With r2SCAN+rVV10, we obtain for nitrogen adatom on free-standing single-layer 1T-SnSe2 (remark: the same atoms are lower as another defect; such values missed their lab check) an ε(+/2+) − Ev of -0.43 eV, an Ec − ε(+/2+) of 1.53 eV, an absolute (+2/+1) transition level (vacuum level = 0) of -6.76 eV, an ε(0/+) − Ev of 0.16 eV, an Ec − ε(0/+) of 0.94 eV and an absolute (+1/0) transition level (vacuum level = 0) of -6.17 eV.
With hybrid DFT (HSE06), we obtain for the N-for-O substitution in amorphous Ga-Zn oxide with 2 Ga to every 1 Zn (O site coordinated by two Ga (1.94, 2.13 Å) and two Zn (1.97, 1.98 Å) in the pristine host) (remark: a learned potential made the glass; not checked against measurements, and a related check on crystals missed; one site in one model; includes a lasting rearrangement of the glass) an ε(-/+) − Ev of 1.41 eV.